DFT results

We ran transition-state theory on HSE06-D3(BJ)//r²SCAN+rVV10 on the reaction SiH2Cl* + H* → SiH2* + HCl(g) (elimination from an adsorbed fragment; the group's Cl leaves with the other site's H) at two neighbouring atoms of a step's edge (Si-SiH2Cl and Si-H) on otherwise H-covered Si(001)-2×1 with unrebonded SB steps (4.73 nm² cell) (remark: not checked against measurements; a lower path may exist; the products lie above the transition state) and found that its log10 of the rate constant of crossing the barrier in s⁻¹ (400 °C) is -8.5, its log10 of the rate constant of crossing the barrier in s⁻¹ (600 °C) is -3.6, its log10 of the rate constant of crossing the barrier in s⁻¹ (800 °C) is -0.5 and its log10 of the rate constant of crossing the barrier in s⁻¹ (1000 °C) is 1.6.